First-principles data

| formula | theory | remark | result |
|---|---|---|---|
| the gas-phase ion-pair formation e⁻ + RuFCl → RuCl⁺ + F⁻ + e⁻ | B2GP-PLYP-D3(BJ)//ωB97X-D3(BJ) | not checked against measurements | reaction threshold energy from thermochemistry at 0 K 9.65 eV |
| Mo in place of one Al atom 4.7 Å below the Al-terminated θ-CuAl2(001) surface | BEEF-vdW on rescaled rev-vdW-DF2 geometries | the same calculation in rev-vdW-DF2 missed its lab check on pure metals | E$_{sub}$ (Mo replacing Al, solid Mo and Al as references) 0.62 eV |